At the DFT (r2SCAN) level, Na₂CaPbCl₆ [#146] shows a mean electronic relative permittivity of 2.912, a long-wavelength refractive index (mean over directions) of 1.706 and a birefringence (extraordinary less ordinary index) of -0.006.
According to r2SCAN+D3(BJ)-ATM, CaF2 [Fm-3m] has a mean electronic relative permittivity of 2.197, a long-wavelength refractive index (mean over directions) of 1.482 and a birefringence (extraordinary less ordinary index) of 0.000. In the lab, it shows an electronic permittivity of 2.04 and a refractive index of 1.43 (typical value). In the lab, CaF2 (Fm-3m) shows a size of the birefringence of 0.0025 (evaporated film, from columnar microstructure, optic axis normal to film).
At the DFT (r2SCAN) level, zinc-blende CdTe [F-43m] (+4.5% uniaxial strain along [110]) (remark: doubtful) shows a mean electronic relative permittivity of 7.621, a mean lattice thermal conductivity at 300 K of 5.755 W/(m K), a mean lattice thermal conductivity at 300 K with a single isotope of each element of 5.862 W/(m K) and a long-wavelength refractive index (mean over directions) of 2.761. When unstrained CdTe (F-43m) is measured, the thermal conductivity is 6.2 W/(m K) and the refractive index is 2.6 (approximate). When unstrained CdTe (cubic, F-43m) is measured, the electronic permittivity is 7.2.
According to DFT (r2SCAN), Ba2O8IBr3 [C2] has a mean electronic relative permittivity of 3.309 and a long-wavelength refractive index (mean over directions) of 1.819.
According to DFT (r2SCAN), YAgSeS [P3m1] (2 + 2 superlattice) has a mean electronic relative permittivity of 6.618, a long-wavelength refractive index (mean over directions) of 2.572 and a birefringence (extraordinary less ordinary index) of -0.020.
According to r2SCAN+D4, SiO<sub>2</sub> [P2<sub>1</sub>/c, no. 14] (+1.5% biaxial strain parallel to (100)) has a mean electronic relative permittivity of 2.143 and a long-wavelength refractive index (mean over directions) of 1.464. As measured, unstrained SiO2 (amorphous) has an electronic permittivity of 2.098 (extrapolated from visible refractive index, refractive index dispersion). As measured, unstrained SiO2 (quartz, P3121) has a refractive index of 1.55 (average index).
According to HLE16, TcKRb<sub>2</sub>O<sub>4</sub> [I-4, no. 82] (at 7.5 GPa) (remark: doubtful) has a mean electronic relative permittivity of 2.927 and a long-wavelength refractive index (mean over directions) of 1.711.
At the DFT (r2SCAN) level, Y<sub>2</sub>GaInN<sub>4</sub> [R3m, no. 160] (remark: doubtful) shows a mean electronic relative permittivity of 6.849 and a long-wavelength refractive index (mean over directions) of 2.617.
At the N12 level, KTl2TaSe4 [I-42m] shows a mean electronic relative permittivity of 6.248, a long-wavelength refractive index (mean over directions) of 2.500 and a birefringence (extraordinary less ordinary index) of -0.346.
According to DFT-PBEsol, ZnSnSeO6 [P312] (on the lattice of CdSnSeO6) (remark: doubtful) has a mean electronic relative permittivity of 5.220.
According to AM05, NaLi3HfS4 [P-43m] has a mean electronic relative permittivity of 3.302, a long-wavelength refractive index (mean over directions) of 1.817 and a birefringence (extraordinary less ordinary index) of 0.000.
At the DFT (LDA) level, IrLiS<sub>2</sub> [P-3m1, no. 164] (remark: doubtful) shows a mean electronic relative permittivity of 12.74 and a long-wavelength refractive index (mean over directions) of 3.569.
According to DFT (r2SCAN), ZrNa<sub>2</sub>Rb<sub>2</sub>S<sub>3</sub>Se [P1, no. 1] has a mean electronic relative permittivity of 2.955 and a long-wavelength refractive index (mean over directions) of 1.719.
At the DFT-PBEsol level, Lu<sub>3</sub>LiNa<sub>2</sub>S<sub>6</sub> [C2/m, no. 12] shows a mean electronic relative permittivity of 5.710 and a long-wavelength refractive index (mean over directions) of 2.389.
At the DFT (r2SCAN) level, CaTa2O6 [P4/mmm] shows a mean electronic relative permittivity of 4.670, a long-wavelength refractive index (mean over directions) of 2.161 and a birefringence (extraordinary less ordinary index) of 0.004.
According to DFT (LDA), TaBiO<sub>4</sub> [Cmc2<sub>1</sub>, no. 36] has a mean electronic relative permittivity of 6.105 and a long-wavelength refractive index (mean over directions) of 2.471.
At the r2SCAN+D3(BJ)-ATM level, Al<sub>3</sub>InP<sub>2</sub>As<sub>2</sub> [R3m, no. 160] (+2% biaxial strain parallel to (0001)) shows a mean electronic relative permittivity of 8.447 and a long-wavelength refractive index (mean over directions) of 2.906.
At the DFT (r2SCAN) level, Cs2KLaI6 [Fm-3m] shows a mean electronic relative permittivity of 2.968, a long-wavelength refractive index (mean over directions) of 1.723 and a birefringence (extraordinary less ordinary index) of 0.000.
According to DFT-PBEsol, InTlBr<sub>2</sub>Cl [P1, no. 1] has a mean electronic relative permittivity of 5.152 and a long-wavelength refractive index (mean over directions) of 2.270.
At the N12 level, Y<sub>2</sub>C<sub>3</sub>N<sub>6</sub> [C2/m, no. 12] (-1.2% biaxial strain parallel to (001)) shows a mean electronic relative permittivity of 4.450 and a long-wavelength refractive index (mean over directions) of 2.110.
According to DFT-PBEsol, CaHN [I4mm, no. 107] has a mean electronic relative permittivity of 4.677, a long-wavelength refractive index (mean over directions) of 2.163 and a birefringence (extraordinary less ordinary index) of -0.044.
At the DFT-PBEsol level, LuNbS₃O [#5] (remark: doubtful) shows a mean electronic relative permittivity of 10.49 and a long-wavelength refractive index (mean over directions) of 3.239.
According to DFT-PBEsol, AgAl3P2Se2 [P-4m2] (remark: doubtful) has a mean electronic relative permittivity of 7.776, a mean lattice thermal conductivity at 300 K of 2.681 W/(m K), a lattice thermal conductivity across the c axis at 300 K of 3.605 W/(m K), a lattice thermal conductivity along the c axis at 300 K of 0.833 W/(m K), a mean lattice thermal conductivity at 300 K with a single isotope of each element of 2.703 W/(m K) and a long-wavelength refractive index (mean over directions) of 2.788.
At the r2SCAN+D3(BJ)-ATM level, Hf<sub>2</sub>Na<sub>2</sub>O<sub>5</sub> [C2/m, no. 12] shows a mean electronic relative permittivity of 2.903 and a long-wavelength refractive index (mean over directions) of 1.704.